formula & system & method & remark & adatom adsorption energy vs. free atom, sign chosen so that positive means bound [eV] \\
\hline
Pd_1 on Ru(0001) & no chemical reaction with the support & RPBE & the same calculation in r2SCAN+rVV10 missed its lab check & 3.07 \\
single Ir adatom on Si(100)-(2×1), with one NH2 and one H on each dimer, and every NH2 on the same side of the row & surface reaction allowed & PBEsol & the same calculation in r2SCAN+rVV10 missed its lab check; an atom lies within the surface; it reacts with the surface, and a lower structure may well be missing & 7.11 \\
a single W adatom on monolayer MoSe2 & unreacted with the surface & PBEsol & the same calculation in r2SCAN+rVV10 missed its lab check; rests on an intact structure that is metastable against reacting with the surface & 1.94 \\
adsorbed Ir monomer on clean NiSi(010) (Miller indices referred to the Pnma cell with shortest edge b) & surface reaction allowed & RPBE & the same calculation in r2SCAN+rVV10 missed its lab check; may include a change of the surface itself; it reacts with the surface, and a lower structure may well be missing; the thin slab distorts; the surface is metastable, as it has a lower form & 7.07 \\
Cu_1 on Ti(0001) & no chemical reaction with the support & RPBE & the same calculation in r2SCAN+rVV10 missed its lab check; the slab's magnetism may be an artefact & 3.04 \\
isolated tantalum adatom on the clean (0001) face of alpha-phase Al2O3 & no chemical reaction with the support & rev-vdW-DF2 & the same calculation in r2SCAN+rVV10 missed its lab check & 3.75 \\
one Cu adatom on bare c-TaN(100) (distorted) & no chemical reaction with the support & RPBE & the same calculation in r2SCAN+rVV10 missed its lab check; a soft, vacancy-free slab, unlike the real crystal & 1.72 \\
a single Mo adatom on bare CoSi2(111), ending in a Si-Co-Si trilayer & unreacted with the surface & RPBE & the same calculation in r2SCAN+rVV10 missed its lab check & 5.49 \\